Computed values

## GaAl2AsP2 [Cm]
r2SCAN meta-GGA results
average As-site bond length (4 nearest neighbors): 2.443 Å

## SrGeAs2O8 [C2/m, monoclinic], lattice fixed to that of SrGeP2O8
r2SCAN meta-GGA results
remark: doubtful: two programs disagree under PBEsol
average As-site bond length (4 nearest neighbors): 1.677 Å